Calculated properties

α-Ga2O3:Ti (R-3c) with Ti_Ga on 6.25% of Ga sites, 2.6×10²¹ cm⁻³, neutral dopant array, unrelaxed cell (undoped r2SCAN lattice), site symmetry 1, SOC off by r2SCAN (remark: not checked against measurements; another form is close in energy, and other methods may prefer it) => first moment of the lowest minority-spin Ti d conduction-band level above the VBM 5.38 eV, onset of the lowest minority-spin Ti d-derived states in the conduction band above the VBM 5.29 eV, top of the lowest minority-spin Ti d level in the conduction band above the valence band edge 5.67 eV, filling of the lowest minority-spin titanium d level in the conduction band 0.0 %, Ti weight of the lowest minority-spin Ti d level in the conduction band 82 %